DFT results

substitutional gallium (Ga_In) with additional hydrogen near the a-HfO2/a-In2O3 heterointerface (z = 3.1 Å into amorphous In2O3, with z = 0 at interface 1) was studied in HISS (remark: one site in one model; a metastable level in HSE06; the same calculation in HSE06 missed its lab check), where its Et − Ev (+2/+1), a-In2O3 equals 1.28 eV.